Computed values

aluminium nitride, Na_Al defect, charge 0, spin 1, about Cs symmetry, nucleus: Al with 4 N at 1.87 to 1.88 Å, 1.88 Å from the atom with the most spin, mean of 2 alike
functional: r²SCAN on HSE06 geometries
aluminum-27 nuclear quadrupole coupling eQV_zz/h: 3.38 MHz
spin-up minus spin-down electron count in the atom's Voronoi cell: -0.004 electrons

alpha-aluminum(III) oxide (R-3c, rhombohedral), vanadium on the Al site, charge 0, spin 1, about C3 symmetry, nucleus: Al with 6 O at 1.84 to 1.98 Å, 3.24 Å from the atom with the most spin, mean of 3 alike
functional: r²SCAN on HSE06 geometries
aluminum-27 nuclear quadrupole coupling eQV_zz/h: 2.24 MHz
spin-up minus spin-down electron count in the atom's Voronoi cell: 0.003 electrons

monoclinic zirconium(IV) oxide, Cl_O-Al_Zr complex, charge +1, spin 1/2, on the O site with 3 Zr at a mean 2.09 Å, about C1 symmetry, nucleus: Al with 5 O at 1.81 to 2.04 Å and 1 Cl at 2.31 Å, part of the defect, 3.16 Å from the atom with the most spin
functional: PBEsol on HSE06 geometries
remark: this charge is never the stable one
aluminum-27 nuclear quadrupole coupling eQV_zz/h: -4.07 MHz
spin-up minus spin-down electron count in the atom's Voronoi cell: -0.001 electrons

monoclinic hafnium(IV) oxide, W_Hf-Al_Hf complex, charge -2, spin 3/2, about C1 symmetry, nucleus: Al with 6 O at 1.86 to 2.18 Å, part of the defect, 3.79 Å from the atom with the most spin
functional: r²SCAN on HSE06 geometries
aluminum-27 nuclear quadrupole coupling eQV_zz/h: 3.39 MHz
spin-up minus spin-down electron count in the atom's Voronoi cell: 0.005 electrons

germanium, N_Ge-Al_Ge complex, at the measured lattice, charge -1, spin 1/2, about Cs symmetry, nucleus: Al with 1 N at 1.90 Å and 3 Ge at 2.49 to 2.54 Å, part of the defect, 3.61 Å from the atom with the most spin
functional: HSE06
remark: this charge is never the stable one
aluminum-27 nuclear quadrupole coupling eQV_zz/h: -6.38 MHz
η_Q: 0.41
spin-up minus spin-down electron count in the atom's Voronoi cell: 0.009 electrons
local s-channel spin population (PAW-sphere projection): -0.001 electrons

HfZrO4 (Pc), Al on Zr's site next to Ti on Hf's site, polar orthorhombic phase, Hf and Zr in alternate (001) planes, charge -2, spin 1/2, about C1 symmetry, nucleus: Al with 6 O at 1.91 to 2.12 Å, part of the defect, 4.11 Å from the atom with the most spin
functional: HSE06
aluminum-27 nuclear quadrupole coupling eQV_zz/h: -4.30 MHz
η_Q: 0.61
spin-up minus spin-down electron count in the atom's Voronoi cell: 0.000 electrons